DFT results

crystal & case & method & remark & result \\
\hline
amorphous HfO₂ surface with an OH density of 6.7 nm⁻² & reaction O-H* + HfCp(OMe)3 → O-Hf(OMe)3* + CpH (HfCp(OMe)3 = (cyclopentadienyl)trimethoxohafnium) at a full inhibitor layer of acetic acid (bound by AcOH + OH* → C2H3O2* + H2O; 6.7 per nm²), less one molecule per cell,, supercell area 1.19 nm², p_gas = 10 Pa & transition-state theory on ωB97M-V//r2SCAN+rVV10 & not checked against measurements; a surface atom is drawn up, over an unknown barrier; an unconfirmed saddle; one patch of a glass that a learned potential made; with estimated vibrations & lg(k/s⁻¹) for the reaction starting from the adsorbed state, 250 °C -9.1 \\
bare Ru(0001) & reaction AlH3(NMe3) → AlH2(NMe3)* + H* (AlH3(NMe3) = trihydrido(trimethylamine)aluminium) at a full inhibitor layer of butanethiol (bound by BuSH → C4H9S* + ½ H2; 5.7 per nm²), less one molecule per cell,, 1.57 nm² cell, gas at 10 Pa & transition-state theory on optB88-vdW//r2SCAN+rVV10 & not checked against measurements; from a constrained structure, not a true saddle; other bonds change too; the top may be a constrained point on the way into the layer; with estimated vibrations & lg(k/s⁻¹) for the reaction starting from the adsorbed state, 250 °C 8.5 \\
α-cristobalite SiO2(101) with 4.9 Cl per nm² & reaction RuO4 → RuO4 (which only trades O with the surface, and is left with no bond to it), 1.63 nm² cell, gas at 10 Pa & transition-state theory on optB88-vdW//r2SCAN+rVV10 & r2SCAN+rVV10 missed its lab check on sticking probabilities; with estimated vibrations & lg(k/s⁻¹) for the reaction starting from the adsorbed state, 250 °C -14.9 \\
clean W(110) & reaction [C4H9S]* + Hf(MeCp)2Me(OMe) → Me* + [C4H9S]Hf(MeCp)2(OMe) (Hf(MeCp)2Me(OMe) = methoxo(methyl)bis(methylcyclopentadienyl)hafnium) at a full inhibitor layer of butanethiol (bound by BuSH → C4H9S* + ½ H2; 6.1 per nm²), less one molecule per cell,, supercell area 1.48 nm², p_gas = 10 Pa & transition-state theory on rev-vdW-DF2//r2SCAN+rVV10 & not checked against measurements; from a constrained structure, not a true saddle; the reference layer relaxed to a lower form; with estimated vibrations & lg(k/s⁻¹) for the reaction starting from the adsorbed state, 250 °C -41.8 \\
amorphous Al2O3 with 7.2 OH per nm² & reaction O-[C3H9Si]* + MoO2(acac)2 → O-MoO(acac)2(O[C3H9Si])* (MoO2(acac)2 = bis(acetylacetonato)dioxomolybdenum) at a full inhibitor layer of (dimethylamino)trimethylsilane (bound by SiMe3(NMe2) + H* → SiC3H9* + C2H7N; 2.7 per nm²), less one molecule per cell,, 1.11 nm² cell, gas at 10 Pa & transition-state theory on HSE06-D3(BJ)//r2SCAN+rVV10 & not checked against measurements; an unconfirmed saddle; crowded by its periodic images; one patch of a glass that a learned potential made; the slab has a lower form; with estimated vibrations & lg(k/s⁻¹) for the reaction starting from the adsorbed state, 250 °C -15.1 \\
clean TiN (100) facet & reaction Mo(CO)6 → Mo(CO)5* + CO* at a full inhibitor layer of methanethiol (bound by MeSH → CH3S* + ½ H2; 6.2 per nm²), supercell area 1.78 nm², p_gas = 10 Pa & transition-state theory on optB88-vdW//r2SCAN+rVV10 & not checked against measurements; from a constrained structure, not a true saddle; with estimated vibrations & lg(k/s⁻¹) for the reaction starting from the adsorbed state, 250 °C -21.5 \\
clean Cu(111) & reaction Ru(tmm)(CO)3 → Ru(tmm)(CO)2* + CO* (Ru(tmm)(CO)3 = tricarbonyl(trimethylenemethane)ruthenium) at a full inhibitor layer of pivalic acid (bound by tBuCOOH → C5H9O2* + ½ H2; 3.4 per nm²), supercell area 1.48 nm², p_gas = 10 Pa & transition-state theory on optB88-vdW//r2SCAN+rVV10 & not checked against measurements; an unconfirmed saddle; the inhibitors move aside, over an unknown barrier; with estimated vibrations & lg(k/s⁻¹) for the reaction starting from the adsorbed state, 250 °C -14.6; lg(k_rev/s⁻¹), T = 250 °C 1.1; log10 of the forward rate per site in s⁻¹ at 250 °C, ignoring the reverse reaction -23.3 \\